Simulation summary

At the PBE0 level, Pb2CdSSe2 in Imm2 shows a calculated band gap of 1.49 eV.
At the DFT-PBEsol level, La2AgAuIn2Ga4 in C2 (+1.6% biaxial strain in the (001) plane) shows a DOS within ~0.2 eV of EF of 0.294 states/eV per atom and an average in-plane normal stress (+ tensile, − compressive) of 2.236 GPa.
According to DFT-HSE06, BeAg2GeSe4 in I-4 has an electron effective mass of 0.16 m_e.
According to DFT-r2SCAN, CaMgAsO4F in C2/c (at 4 GPa) has a calculated band gap of 5.31 eV.
According to DFT-r2SCAN, LaTi2PdAu in I4mm has a volume of 21.5 Å3/atom.
According to DFT-PBEsol, Mo3W3Pt2 in R32 (on the lattice of Ta3Mo3Pt2) has an average nearest-neighbour interatomic distance of 2.598 Å and a ⟨dNN⟩ (W site, 14-fold coordination) of 2.933 Å.
According to DFT-PBEsol, HfZr3C2As2 in P3m1 has a Hill-averaged shear modulus GH of 87.58 GPa, an aggregate Young's modulus Y (VRH) of 225.0 GPa, an elastic constant C11 of 238.8 GPa, an elastic constant C12 of 121.8 GPa, an elastic constant C13 of 140.3 GPa and an elastic constant C33 of 298.4 GPa.
At the SevenNet-l3i5+D3(BJ) (machine-learned potential) level, Ta2O5 in Pmmn (+1.5% biaxial strain in the (001) plane) shows an energy relative to the unstrained structure of 10.47 meV per atom and an average in-plane normal stress (+ tensile, − compressive) of 7.709 GPa.
According to DFT-PBEsol, CaCd2Zn2Te5 in Imm2 has an electron effective mass of 0.11 m_e.
According to revPBE0, CdB2SiO6 in R-3 has a volume of 9.3 Å3/atom.
According to DFT (LDA), BaSrBiTaO6 in Cm has a volume of 14.8 Å3/atom.
According to vdW-DF-cx, CuO in P42/mmc (+4.5% biaxial strain in the (100) plane, other dimensions held) has a calculated band gap of 0.00 eV.